Calculated properties

a mean-field microkinetic model on rev-vdW-DF2 (worse than guessing on published processes) gives thermal ALD of Ru on Ru(0001) from Ru(cymene)(tmm), then O2, then H2 (doses: 10 Pa for 2 s then 100 Pa for 10 s then 100 Pa for 10 s, with 5 s purges, cymene: p-cymene, tmm: trimethylenemethane) (remark: this model missed its lab check; the model has no sink for the precursor's carbon, so any that stays limits growth; rests on which adsorbates are assumed to crowd each other; the precursor may go on decomposing, so the real window may end far lower; the film may be impure) an onset temperature of the ALD window in a scan from 50 to 400 °C of 175 °C.

a mean-field microkinetic model on optB88-vdW//rev-vdW-DF2 (worse than guessing on published processes) gives thermal ALD of Rh on Rh(111) using (EtCp)Rh(CO)2 followed by N2O (doses: 10 Pa for 2 s then 100 Pa for 10 s, with 5 s purges) (remark: this model missed its lab check; the model has no sink for the precursor's carbon, so any that stays limits growth) an onset temperature of the ALD window in a scan from 50 to 400 °C of 250 °C.

a mean-field microkinetic model on rev-vdW-DF2 (worse than guessing on published processes) predicts that thermal ALD of iridium on Ir(211) with Ir(CH2CHCH2)3 as the precursor, followed by O3 and then H2 (doses: 10 Pa for 2 s then 100 Pa for 10 s then 100 Pa for 10 s, with 5 s purges) (remark: this model missed its lab check; every site acts as a step edge in the model; the precursor already loosens a ligand as it lands; the model has no sink for the precursor's carbon, so any that stays limits growth; rests on which adsorbates are assumed to crowd each other; the precursor may go on decomposing, so the real window may end far lower; the film may be impure; near this end, growth that counts as self-limited may still rise with the dose) has an onset temperature of the ALD window in a scan from 50 to 400 °C of 300 °C.